K2Ta4O11 in R-3c, at 300 K | r²SCAN | grain-interior phonon thermal conductivity parallel to a at 100 nm grain size 1.5 W/mK | κ_L along b in a single 100 nm grain 1.5 W/mK | c-axis lattice thermal conductivity of a single 100 nm grain 2.1 W/mK
Ba4InSbO8 in Cmmm, at 600 K | r²SCAN | grain-interior phonon thermal conductivity parallel to a at 100 nm grain size 1.7 W/mK | κ_L along b in a single 100 nm grain 1.3 W/mK | c-axis lattice thermal conductivity of a single 100 nm grain 1.6 W/mK
Ba3(AsO4)2 in R-3m, at 300 K | r²SCAN | grain-interior phonon thermal conductivity parallel to a at 100 nm grain size 1.1 W/mK | κ_L along b in a single 100 nm grain 1.1 W/mK | c-axis lattice thermal conductivity of a single 100 nm grain 1.4 W/mK
La3Y13O24 in C2, at 300 K | r²SCAN | grain-interior phonon thermal conductivity parallel to a at 100 nm grain size 4.1 W/mK | κ_L along b in a single 100 nm grain 3.9 W/mK | c-axis lattice thermal conductivity of a single 100 nm grain 4.2 W/mK